formula & symmetry & system & functional & remark & result \\
\hline
single Zr atom on S-deficient freestanding monolayer GaS, one S atom removed from the top surface & - & - & rev-vdW-DF2 on r2SCAN+rVV10 geometries & the same calculation in r2SCAN+rVV10 missed its lab check; a lower state that displaces an atom of the sheet isn't counted & E_bind at the most favourable binding site, free-atom reference, positive when bound 5.22 eV; energy of the lowest-energy site referenced to the adatom on the pristine sheet -1.62 eV \\
CH3CCHC(CH2)O(ads) → CH2CCHC(CH2)O(ads) + H(ads) on Al-terminated NiAl(100) & - & - & optB88-vdW//rev-vdW-DF2 & not checked against measurements & reaction energy with each species adsorbed separately -0.37 eV \\
CaF2 & Fm-3m & Na on Ca's site next to a vacancy of F, in its lowest form at each charge & DD-r2SCAN & not checked against measurements & lowest principal elastic dipole moment at charge 0 (positive sign: defect expands the lattice) -0.7 eV; P2 (q = 0), elastic dipole tensor eigenvalue with P1 ≤ P2 ≤ P3 (positive for expansion) -0.1 eV; largest principal value of the elastic dipole tensor in charge state 0 (positive for lattice expansion) -0.1 eV \\
AlGaS2Se monolayer (α-In2Se3 type, S-Al-Se-Ga-S bottom to top) & - & polar AbBaC stacking held at the lattice of the polar form, whose tetrahedral metal is at the bottom & r2SCAN+rVV10 & not checked against measurements & total energy referenced to the polar state -15.69 meV per 5-atom cell \\
clean Re(0001) & - & ordered monolayer of the amine C18H39N (R-NH2 → RNH2*, R = octadecyl) & optB88-vdW on rev-vdW-DF2 geometries & this kind of calculation missed its lab check & optimal packing density among 3.81, 4.36 and 5.08 (lowest energy per molecule) 3.81 molecules/nm² \\
amorphous InGaZnO4 (cooled at 3 K/ps) & - & O atom (neighbours Ga at 1.82 Å (which has 4 O), Zn at 1.98 Å (4 O), Zn at 2.02 Å (5 O), Zn at 2.11 Å (5 O)), defect-free, quenched sample 6, 1 eV broadening, energy scale calibrated to ZnO's measured peak & r2SCAN with a full core hole & not checked against measurements; a learned potential made the glass & O K-edge absorption cross section at the 1st of 2 peaks 0.88 Mb; X-ray absorption cross-section σ at the 2nd of 2 O K-edge peaks 1.04 Mb \\
clean W(110) & - & Si atom (bonded to C and 3 Cl) of intact adsorbed Si(nPr)Cl3, θ = 0.88 nm⁻² & r2SCAN ΔSCF on r2SCAN+rVV10 geometries & its lab check passed, but had no case like this; at best metastable, as a reacted form is lower & Si 2p3/2 core-level binding energy (CLBE, Fermi-level reference, aligned to one measured peak) 102.82 eV \\
amorphous In-Ga-O with In:Ga = 1:5 & - & Ga atom (with a share of the trapped electrons; neighbours O at 1.87, 1.88 and 1.92 Å; nearest metal Ga at 2.41 Å; 2.88 Å from the defect) at interstitial H (charge -1; as a hydroxyl; nearest metals Ga at 2.6 Å, Ga at 2.7 Å, Ga at 2.8 Å, Ga at 2.9 Å and Ga at 3.0 Å) & DFT-r2SCAN & such values missed their lab check; a learned potential made the glass; metals trap two of the electrons, and in HSE06 such forms are almost never as stable as charge +1; includes a lasting rearrangement of the glass & C_Q(⁷¹Ga) -21.5 MHz; EFG asymmetry parameter η 0.58 \\
4H-CSi & - & nitrogen dopant on a carbon site next to a chlorine dopant on a carbon site (N_C–Cl_C), 4H polytype, charge +1, spin 1/2, on the hexagonal site of C and the hexagonal site of C, about C1 symmetry, nucleus: C with 4 Si at 1.83 to 1.91 Å, 1.83 Å from the atom with the most spin & r2SCAN on HSE06 geometries & in a test radical the isotropic part was over 25% off the all-electron value & isotropic ¹³C hyperfine coupling constant 33.6 MHz; axial component b of the carbon-13 hyperfine tensor (A∥ = a + 2b) 1.69 MHz \\
ordered Mg0.25Zn0.75Se & P-43m & interstitial platinum (Pt_i), atomically ordered alloy & G0W0@r2SCAN + r2SCAN relaxation energies & a lower state may be missing; spin-orbit coupling matters here, and is left out; less sure for a partly filled d or f shell; the host's gap may be too narrow; not converged with the cell's size; not checked against measurements & transition level ε(+1/+2) measured from the VBM 0.54 eV; transition level ε(0/+1) measured from the VBM 0.90 eV \\
thermal ALD of Pt on Pt(111) from CpPtMe3, then H2O2 & - & doses: 10 Pa for 2 s then 100 Pa for 10 s, with 5 s purges & a mean-field microkinetic model on r2SCAN+rVV10//rev-vdW-DF2 (worse than guessing on published processes) & this model missed its lab check; the precursor already loosens a ligand as it lands; the model has no sink for the precursor's carbon, so any that stays limits growth; saturation is unsure, as dense layers rebuild the surface; self-limited growth & net Pt growth per cycle at 300 °C 2.6 atoms/nm²; net Pt growth per cycle at 400 °C 2.4 atoms/nm² \\
reactant complex of the gas-phase oxidative addition Rh(EtCp) + SiHCl3 → RhH(SiCl3)(EtCp) & - & spin triplet & PW6B95-D3(BJ)//ωB97X-D3(BJ) & not checked against measurements & H − H(separated reactants) at 298 K -76.9 kJ/mol \\
CuInP2S6-type monolayer of CuGaP2Se6 in its polar form & - & the polar form is taken with its dipole pointing up, doped by two symmetric gates, carriers at 300 K, atoms held fixed & DFT (LDA) & not checked against measurements; rough if the carriers fill a light pocket & Fermi-level offset EF − Ev at a p-type sheet carrier concentration of 10×10¹³ cm⁻² -132 meV; Fermi-level offset EF − Ev at a p-type sheet carrier concentration of 3×10¹³ cm⁻² -53 meV; Fermi-level offset EF − Ev at a p-type sheet carrier concentration of 1×10¹³ cm⁻² -5 meV; Fermi energy measured from the conduction band edge at a sheet electron density of 1×10¹³ cm⁻² 151 meV; Fermi energy measured from the conduction band edge at a sheet electron density of 3×10¹³ cm⁻² 347 meV \\
ZB ZnO containing 4.17% sodium and 4.17% aluminum (cation basis) & - & fully relaxed, single Zn44Na2Al2O48 SQS & HSE06 on r2SCAN+rVV10 geometries & this method missed its lab check & calculated VBM–CBM gap (counting any defect levels) 2.13 eV \\
rutile O2Sn & - & nitrogen dopant on an oxygen site next to a nitrogen dopant on an oxygen site (N_O–N_O), charge +2, spin 1, about C1 symmetry, nucleus: Sn with 4 O at 1.94 to 2.08 Å and 2 N at 2.12 to 2.41 Å, 2.12 Å from the atom with the most spin & DFT-HSE06 & the isotropic part lacks core polarization & isotropic ¹¹⁹Sn hyperfine coupling constant A_iso -122 MHz; ¹¹⁹Sn dipolar hyperfine coupling T (A∥ = a_iso + 2T) -24.8 MHz \\
Bi3SbTe6 & R-3m & interstitial chromium (Cr_i), ordered alloy, elemental reference states for all atomic chemical potentials & r2SCAN+rVV10 with HSE06 band edges & a lower state may be missing; not checked against measurements & defect formation energy with EF halfway between the VBM and CBM 0.37 eV; lowest-formation-energy charge state at midgap 1 e \\